Formula; Space group; Method; Result
monteponite (CdO); -; TPSS; "density of states within about 0.2 eV of the Fermi level 0.222 states/eV per atom; mean Fermi velocity 2.217 10⁵ m/s"
WCl3; Pm-3m, #221; LAK; volume 27.6 Å³ per atom